Computed values

When a C atom (in C2H5Zn; bonded to 2 H, C and Zn) of reacted ZnEt2 (split into C2H5Zn (on Ga and O) and C2H5 (on Ga)) on bare β-Ga₂O₃ (010) surface (surface coverage 0.73 nm⁻²) is calculated with PBEsol ΔSCF on r2SCAN+rVV10 geometries (remark: not checked against measurements; the surface is metastable, as it has a lower form; other products may be lower), the C 1s core-level shift vs. C bonded to 2 H, C and Zn in gas-phase ZnEt2 is 1.18 eV. When platinum dialuminide (space group Fm-3m, No. 225) (fluorite phase, constant 2 GPa hydrostatic tensile prestress, uniaxial tension along [111] with all other stresses relaxed, stress and strain measured from the prestressed state) is calculated with r2SCAN (remark: past the first instability in r2SCAN), the true tensile stress at 17.5% strain is 14.6 GPa, the true tensile stress at 20% strain is 15.3 GPa, the true tensile stress at 22.5% strain is 15.8 GPa, the true tensile stress at 25% strain is 16.4 GPa, the true tensile stress at 27.5% strain is 16.8 GPa and the true tensile stress at 30% strain is 16.8 GPa. When the removal of one surface atom as Ag(g) on Ag(111) + 4.6 F/nm² (adsorbed on the bare surface) (lateral cell area of 0.86 nm²) is calculated with RPBE//r2SCAN+rVV10 (remark: not checked against measurements; an upper bound), the removal energy at the easiest site found, with any ligands taken from the surface is 2.06 eV. We ran rev-vdW-DF2 on r2SCAN+rVV10 geometries on one F atom on free-standing monolayer h-BN with a six-atom hole (one ring) (remark: r2SCAN+rVV10 missed the one such barrier measured; the top is no saddle, but the path's highest minimum; only between two bound sites, not for getting free; leaving the opening costs more; partly strain, at r2SCAN+rVV10's lattice constant) and found that its penetration barrier through the sheet from the landing site is 0.00 eV.